Compound & Space group & Theory & Remark & a-axis phonon-limited resistivity at 373 K [μΩ-cm] & Phonon-limited electrical resistivity along b at 373 K [μΩ-cm] & Electron-phonon resistivity at 373 K along [001] [μΩ-cm] & ρ$_{ph}$,avg at 373 K (average over directions) [μΩ-cm] \\
\hline
orthorhombic intermetallic Lu$_2$Ni$_2$Al & Immm & r2SCAN + SOC + Boltzmann transport & the same calculation in r2SCAN missed its lab check & 13.9 & 59.7 & 30.1 & 24.6 \\
orthorhombic intermetallic LiRh$_3$ & Imm2 & r2SCAN + SOC + Boltzmann transport & the same calculation in r2SCAN missed its lab check & 9.84 & 25.3 & 16.2 & 14.8 \\